First-principles data

Within rSCAN, Ta6CN2 [No. 163] (remark: doubtful: it includes the strain energy of another functional's geometry) is found to have a total energy with respect to the P312-ordered phase of 0.179 meV per atom.